SrMg$_{2}$Al$_{2}$N$_{4}$ in P4/m; DD-r2SCANH with spin-orbit coupling; offset of the lowest direct gap above the band gap computed with DD-r²SCANH 0.29 eV
InNbMoO7 in P21/m; DD-r2SCANH with spin-orbit coupling; offset of the lowest direct gap above the band gap computed with DD-r²SCANH 0.00 eV
TlAg$_{3}$CdTiO$_{6}$ in P-6c2; DD-r2SCANH with spin-orbit coupling; offset of the lowest direct gap above the band gap computed with DD-r²SCANH 0.02 eV
beta-thallium triborate; DD-r2SCANH with spin-orbit coupling; offset of the lowest direct gap above the band gap computed with DD-r²SCANH 0.20 eV
Cu2Ga2Te3Se in C2; DD-r2SCANH with spin-orbit coupling; offset of the lowest direct gap above the band gap computed with DD-r²SCANH 0.00 eV
Be$_{2}$PoTe in I-42d; DD-r2SCANH with spin-orbit coupling; offset of the lowest direct gap above the band gap computed with DD-r²SCANH 0.02 eV
TiSi$_{2}$O$_{6}$ in C2/c; DD-r2SCANH; offset of the lowest direct gap above the band gap computed with DD-r²SCANH 0.03 eV
(COS)(PF$_{5}$)$_{7}$ in P3m1; DD-r2SCANH; offset of the lowest direct gap above the band gap computed with DD-r²SCANH 0.00 eV
NaSiB6 in Cmce; DD-r2SCANH; offset of the lowest direct gap above the band gap computed with DD-r²SCANH 0.32 eV
βII-lithium orthovanadate; DD-r2SCANH; offset of the lowest direct gap above the band gap computed with DD-r²SCANH 0.07 eV
InAlF4 in Pnma; DD-r2SCANH with spin-orbit coupling; offset of the lowest direct gap above the band gap computed with DD-r²SCANH 0.53 eV
ZnAl$_{2}$SiN$_{4}$ in I-42m; DD-r2SCANH with spin-orbit coupling; offset of the lowest direct gap above the band gap computed with DD-r²SCANH 0.23 eV
yttrium oxysulfate in C2/c; DD-r2SCANH with spin-orbit coupling; offset of the lowest direct gap above the band gap computed with DD-r²SCANH 0.06 eV
HfRuTe in F-43m; DD-r2SCANH with spin-orbit coupling; offset of the lowest direct gap above the band gap computed with DD-r²SCANH 0.00 eV
Ca$_{2}$C$_{3}$ in C2/m; DD-r2SCANH; offset of the lowest direct gap above the band gap computed with DD-r²SCANH 0.21 eV
C in Immm; DD-r2SCANH; offset of the lowest direct gap above the band gap computed with DD-r²SCANH 0.20 eV
CdAl$_{3}$Sb$_{3}$Se in R3m; DD-r2SCANH with spin-orbit coupling; offset of the lowest direct gap above the band gap computed with DD-r²SCANH 0.12 eV
CaMg$_{2}$Te$_{3}$ in P6$_{3}$/mmc; DD-r2SCANH with spin-orbit coupling; offset of the lowest direct gap above the band gap computed with DD-r²SCANH 0.57 eV
Ba$_{2}$ZnTeO$_{6}$ in Fm-3m; DD-r2SCANH with spin-orbit coupling; offset of the lowest direct gap above the band gap computed with DD-r²SCANH 0.00 eV
MgZn$_{3}$Se$_{4}$ in I-42m; DD-r2SCANH with spin-orbit coupling; offset of the lowest direct gap above the band gap computed with DD-r²SCANH 0.00 eV
Li$_{2}$Ba$_{2}$SrCaSi$_{2}$N$_{6}$ in Cc; DD-r2SCANH with spin-orbit coupling; offset of the lowest direct gap above the band gap computed with DD-r²SCANH 0.00 eV
KWO$_{3}$F in P2$_{1}$/m; DD-r2SCANH with spin-orbit coupling; offset of the lowest direct gap above the band gap computed with DD-r²SCANH 0.00 eV
MgCdSn$_{2}$P$_{4}$ in I-4; DD-r2SCANH with spin-orbit coupling; offset of the lowest direct gap above the band gap computed with DD-r²SCANH 0.00 eV
LiZr$_{2}$N$_{3}$ in R3m; DD-r2SCANH with spin-orbit coupling; offset of the lowest direct gap above the band gap computed with DD-r²SCANH 0.59 eV